Calculated properties

Q: What does r2SCAN+rVV10 give for In3PS3 [Pmn21] (at 600 K)?
A: The median phonon mean free path for heat conduction is 11 nm, the median group velocity of heat-carrying phonons is 1.6 km s⁻¹ and the median heat-carrier lifetime is 7.2 ps.